Ti3O5 in C2/m, -1% biaxial strain in the (100) plane by DFT (r2SCAN) => E_strained − E_unstrained 2.275 meV atom⁻¹, average in-plane stress (tensile positive) -3.284 GPa
ZnTe, +2.25% biaxial strain parallel to (001) by bond-order (force field) => E_strained − E_unstrained 5.195 meV atom⁻¹, average in-plane stress (tensile positive) 1.275 GPa
Ge5Sn in P2/m, +2.4% biaxial strain in the (001) plane, other dimensions held by SevenNet-l3i5 (machine-learned potential) => E_strained − E_unstrained 10.71 meV atom⁻¹, average in-plane stress (tensile positive) 2.665 GPa
C54-TiSi2, +0.75% biaxial strain parallel to (001) by PET-OMAD-S (machine-learned potential) => E_strained − E_unstrained 1.352 meV atom⁻¹, average in-plane stress (tensile positive) 2.088 GPa
WSeTe in P-6m2, +0.5% biaxial strain parallel to (0001) by rev-vdW-DF2 => E_strained − E_unstrained 0.634 meV atom⁻¹, average in-plane stress (tensile positive) 0.925 GPa
MgZn3O4 in P3m1, +0.5% biaxial strain in the (0001) plane by DFT (PBEsol) => E_strained − E_unstrained 0.254 meV atom⁻¹, average in-plane stress (tensile positive) 1.032 GPa
rammelsbergite (NiAs2) in Pnnm, +1.6% biaxial strain parallel to (001) by MACE-MPA-0 (machine-learned potential) => E_strained − E_unstrained 3.473 meV atom⁻¹, average in-plane stress (tensile positive) 2.001 GPa
AlScO3 in C2/m, +1.6% (001) biaxial strain, out-of-plane dimension fixed by DFT (PBEsol) => E_strained − E_unstrained 6.425 meV atom⁻¹, average in-plane stress (tensile positive) 5.948 GPa
Ni4FeLa in P-6m2, +2.4% biaxial strain parallel to (11-20) by CHGNet 0.3.0 (machine-learned potential) => E_strained − E_unstrained 8.397 meV atom⁻¹, average in-plane stress (tensile positive) 3.969 GPa
kesterite SnZnCu2Se4, -0.75% biaxial strain parallel to (001) by PBE+D3(BJ) => E_strained − E_unstrained 0.507 meV atom⁻¹, average in-plane stress (tensile positive) -0.453 GPa
19H-SiC, +1.5% biaxial strain parallel to (0001) by Tersoff (force field) => E_strained − E_unstrained 8.346 meV atom⁻¹, average in-plane stress (tensile positive) 8.375 GPa
MoWSn2S8 in Pmm2, -4.5% biaxial strain parallel to (100) by rev-vdW-DF2 (remark: doubtful: it includes the strain energy of another functional's geometry) => E_strained − E_unstrained 18.80 meV atom⁻¹
Ni2Pt3Fe5 in P4/mmm, ε = +1.5% along [100], all other strain components zero by PET-OMat-S (machine-learned potential) => E_strained − E_unstrained 2.141 meV atom⁻¹, axial stress under uniaxial loading (tensile positive) 2.008 GPa
AlGaIn4P6 in Cm, uniaxial strain ε = +3% along [100] by PET-MAD-S 1.6 (machine-learned potential) => E_strained − E_unstrained 4.738 meV atom⁻¹, axial stress under uniaxial loading (tensile positive) 2.187 GPa
ordered Hf0.5Zr0.5O2 in P-4m2, ε = +3.6% along [001], all other strain components zero by PET-MAD-S 1.6 (machine-learned potential) => E_strained − E_unstrained 12.49 meV atom⁻¹, axial stress under uniaxial loading (tensile positive) 9.181 GPa
Ge2SiN4 in P21/m, ε = +3% along [001], all other strain components zero by DFT (PBE) (remark: doubtful) => E_strained − E_unstrained 10.24 meV atom⁻¹
Zr5CN4 in C2/m, +3% (100) biaxial strain, out-of-plane dimension fixed by DFT (r2SCAN) (remark: doubtful) => E_strained − E_unstrained 38.59 meV atom⁻¹
2H-GaCuO2 in P63/mmc, -0.8% biaxial strain parallel to (0001) by DFT (PBE) => E_strained − E_unstrained 1.389 meV atom⁻¹, average in-plane stress (tensile positive) -2.167 GPa
Nb2TaCN2 in Imm2, +1% biaxial strain parallel to (010) by PET-OMat-S (machine-learned potential) => E_strained − E_unstrained 4.584 meV atom⁻¹, average in-plane stress (tensile positive) 5.897 GPa
BaPbHf2O6 in P4/mmm, -4.5% biaxial strain in the (001) plane, other dimensions held by DFT (PBEsol) (remark: doubtful) => E_strained − E_unstrained 93.93 meV atom⁻¹
Sn3Ge4SeTe6 in Cm, -3% biaxial strain parallel to (001) by DFT (r2SCAN) => E_strained − E_unstrained 7.663 meV atom⁻¹, average in-plane stress (tensile positive) -1.022 GPa
Al2InScN4 in I-4, uniaxial strain ε = -2.4% along [001] by DFT (r2SCAN) => E_strained − E_unstrained 2.095 meV atom⁻¹, axial stress under uniaxial loading (tensile positive) -2.118 GPa
WZrNa2S4 in P-6m2, +0.5% biaxial strain parallel to (11-20) by PET-OMAD-S (machine-learned potential) => E_strained − E_unstrained 0.305 meV atom⁻¹, average in-plane stress (tensile positive) 0.561 GPa
NbZrHfN3 in Imm2, +2.25% (100) biaxial strain, out-of-plane dimension fixed by DFT (PBE) (remark: doubtful) => E_strained − E_unstrained 21.80 meV atom⁻¹
ordered Mg0.5Hg0.5S in R3m, +3% (0001) biaxial strain, out-of-plane dimension fixed by vdW-DF-cx => E_strained − E_unstrained 17.45 meV atom⁻¹, average in-plane stress (tensile positive) 3.561 GPa
ordered Cd0.5Zn0.5O in P3m1, +1.5% (0001) biaxial strain, out-of-plane dimension fixed by DFT (PBE) => E_strained − E_unstrained 3.946 meV atom⁻¹, average in-plane stress (tensile positive) 3.021 GPa
SnZn4SiO8 in F-43m, sheared by +3.6% between the [110] and [001] axes by DFT (r2SCAN) => E_strained − E_unstrained 3.104 meV atom⁻¹, shear stress τ 2.596 GPa
InGaP2 in P3m1, -1.5% biaxial strain in the (10-10) plane by MACE-MPA-0 (machine-learned potential) => E_strained − E_unstrained 4.442 meV atom⁻¹, average in-plane stress (tensile positive) -2.017 GPa
InSb, uniaxial strain ε = -1% along [001] by DFT (PBE) => E_strained − E_unstrained 0.449 meV atom⁻¹, axial stress under uniaxial loading (tensile positive) -0.328 GPa
GaLuO3 in P63/mmc, uniaxial strain ε = -3.6% along [1-100] by MACE-MPA-0+D3(BJ) (machine-learned potential) => E_strained − E_unstrained 7.885 meV atom⁻¹, axial stress under uniaxial loading (tensile positive) -5.819 GPa
BiSbSeTe2 in R3m, +2.4% uniaxial strain along [0001], other dimensions held by PET-MAD-S 1.6+D3(BJ) (machine-learned potential) => E_strained − E_unstrained 1.433 meV atom⁻¹, axial stress under uniaxial loading (tensile positive) 0.547 GPa
WGeSi in Amm2, ε = +2% along [010], all other strain components zero by AM05 => E_strained − E_unstrained 7.666 meV atom⁻¹, axial stress under uniaxial loading (tensile positive) 8.598 GPa